DFT results

According to PBE, alpha-MoGe₂ has an electronic density of states near the Fermi level (within about 0.4 eV) of 0.137 states/eV per atom.